Task: estimate the r²SCAN result for HfZrRu2 [P4/mmm].
Answer: nearest-neighbour Hf–Ru distance 2.81 Å and nearest-neighbour Zr–Ru distance 2.81 Å

Task: estimate the r²SCAN result for SrPtZnAl [R3m].
Answer: elastic modulus c11 165 GPa, elastic modulus c12 61.7 GPa, elastic modulus c13 23.6 GPa, elastic modulus c33 96.0 GPa, elastic modulus c44 13.9 GPa and elastic modulus c14 -1.0 GPa

Task: estimate the r²SCAN result for CaCd₂ [Imma].
Answer: ε_2 at 0.5 eV excluding the intraband (Drude) term 40, ε_2 at 0.75 eV excluding the intraband (Drude) term 37, ε_2 at 1 eV excluding the intraband (Drude) term 27, ε_2 at 1.25 eV excluding the intraband (Drude) term 29, ε_2 at 1.5 eV excluding the intraband (Drude) term 30 and ε_2 at 2 eV excluding the intraband (Drude) term 12

Task: estimate the r2SCAN+rVV10 result for RbTl₂BSe₃ [P2₁/m].
Answer: average Bader volume of Rb 26.9 Å3, average Bader volume of Tl 31.8 Å3, average Bader volume of B 7.6 Å3 and average Bader volume of Se 33.6 Å3

Q: What does r²SCAN give for MgRu4Sn6 [I-42m]?
A: The V/N is 20.9 Å³ per atom.

Q: What does HSE give for CuMgP₂O₇ [P1̄]?
A: The largest unsigned sphere-projected magnetic moment among copper sites is 0.79 μB.

Task: estimate the r2SCAN+U+rVV10 shifted to the HSE06 gap result for CsKFeBr₄ [P1̄].
Answer: long-wavelength refractive index 1.74, high-frequency dielectric constant ε_∞ 3.02, n(589 nm) 1.77, long-wavelength refractive-index anisotropy 0.021, Δn(589 nm) 0.023 and reciprocal dispersive power 30

Task: estimate the r²SCAN result for CaP₂N₄ [Cc].
Answer: elastic modulus c11 160 GPa, elastic modulus c12 65.2 GPa, elastic modulus c13 127 GPa, elastic modulus c22 170 GPa, elastic modulus c23 93.1 GPa and elastic modulus c33 266 GPa

Q: What does r²SCAN give for NiPdAl₂ [P4/mmm]?
A: The average net Bader charge per Ni atom is -1.89 e, the average net Bader charge per Pd atom is -1.73 e and the average net Bader charge per Al atom is 1.81 e.

Task: estimate the HSE result for C₁₀H₆I₂ [Cc].
Answer: calculated direct band gap 2.08 eV, calculated band gap including spin-orbit coupling 2.04 eV and calculated minimum direct band gap with spin-orbit coupling 2.06 eV

Task: estimate the r²SCAN result for La₃Al₂Si₄ [C2/m].
Answer: ε_2 at 0.5 eV excluding the intraband (Drude) term 57, ε_2 at 0.75 eV excluding the intraband (Drude) term 45, ε_2 at 1 eV excluding the intraband (Drude) term 30, ε_2 at 1.25 eV excluding the intraband (Drude) term 27, ε_2 at 1.5 eV excluding the intraband (Drude) term 24 and ε_2 at 2 eV excluding the intraband (Drude) term 21

Task: estimate the r2SCAN+U result for Mg₇NiSi₄O₁₆ [P1̄].
Answer: average net Bader charge per Mg atom 1.77 e, average net Bader charge per Ni atom 1.32 e, average net Bader charge per Si atom 3.30 e and average net Bader charge per O atom -1.68 e

Task: estimate the r2SCAN+U result for KUTiO₅ [C2/c].
Answer: ΔH_f -3.19 eV atom⁻¹

Task: estimate the r2SCAN + spin-orbit coupling result for C₁₄H₂₈N₂O₁₂Zn [P1̄].
Answer: valence-band spin-splitting energy 0.00 meV, valence-band linear Rashba/Dresselhaus spin-splitting coefficient 0.00 eV Å, conduction-electron spin splitting 0.00 meV and coefficient α of the linear-in-k spin splitting in the conduction band 0.00 eV Å

Q: What does r2SCAN+rVV10 give for RbSO₂Br [Pmmn]?
A: The nearest-neighbour S–O distance is 1.47 Å, the nearest-neighbour S–Br distance is 2.86 Å and the nearest-neighbour Rb–O distance is 3.02 Å.

Task: estimate the r2SCAN+rVV10 result for NaPbBr₂Cl [Cmcm].
Answer: VB1–VB2 splitting 0.00 eV

Q: What does r²SCAN give for MgTi₅Ir₆ [Immm]?
A: The ΔH_f is -0.89 eV atom⁻¹.

Task: estimate the r2SCAN+U result for SrMn₂(P₂O₇)₂ [P1̄].
Answer: CBM effective mass 2.60 m_0

Task: estimate the r²SCAN result for AgScS₂ [R3̄m].
Answer: V/N 23.0 Å³ per atom

Task: estimate the r²SCAN result for Sc₂Pd₆Pt [Fmmm].
Answer: ρλ along the worst axis 16.4 ×10⁻¹⁶ Ω m²

Task: estimate the r²SCAN result for MgZn2In [Amm2].
Answer: V/N 18.9 Å³ per atom

Task: estimate the r²SCAN result for CoNiPd₄ [Cmmm].
Answer: ρλ along the worst axis 12.9 ×10⁻¹⁶ Ω m² and transport spin polarisation 43 %

Q: What does HSE give for Cu₂PdGeSe₄ [I4̄2m]?
A: The calculated E_gap is 0.00 eV.

Task: estimate the r2SCAN+rVV10 result for Sr3PbH2 [Cmcm].
Answer: electron m* (∥ c) 0.12 m_0, conduction-band effective mass along b 0.53 m_0 and electron effective mass along the a axis 0.57 m_0

Task: estimate the r²SCAN result for YTiSbO₆ [P312].
Answer: O NQCC (absolute value) 3.93 MHz and highest O NQR frequency 1.12 MHz

Task: estimate the r²SCAN result for Zr₂AgAu₂ [P4/mbm] (remark: metallic, and in good metals electrons carry most of the heat).
Answer: Pugh's ductility index (B/G) 2.74, longitudinal speed of sound 4.23 km s⁻¹, speed of sound (transverse waves) 2.10 km s⁻¹, average elastic wave velocity v_m 2.35 km s⁻¹, Θ_D 258 K and glass limit of κ_lat 0.64 W/mK

Task: estimate the r²SCAN result for ordered YIn₀.₅Ga₀.₅ [P4/mmm].
Answer: ΔH_f -0.62 eV atom⁻¹

Q: What does r²SCAN give for Pt2TiSi [Cmcm]?
A: The ⟨ε_2^inter⟩ (800–2500 nm) is 22.

Q: What does r²SCAN give for Rb₂MnSc₂S₆ [C2/m]?
A: The CBM effective mass is 3.80 m_0.

Task: estimate the r²SCAN result for CaIrO3-type magnesium metagermanate.
Answer: magnesium electric field gradient (V_zz) 1.35 ×10²¹ V/m², electric field gradient asymmetry η at the magnesium nucleus 0.15, Mg NQCC (absolute value) 6.49 MHz, highest Mg NQR frequency 1.94 MHz, germanium electric field gradient (V_zz) 1.72 ×10²¹ V/m² and electric field gradient asymmetry η at the germanium nucleus 0.42

Task: estimate the HSE result for zinc triflimide [P2₁/c].
Answer: calculated E_gap 7.63 eV

Q: What does r2SCAN + spin-orbit coupling give for C₇H₆BrNO [P2₁2₁2₁]?
A: The valence-band spin-splitting energy is 3 meV and the conduction-electron spin splitting is 0.00 meV.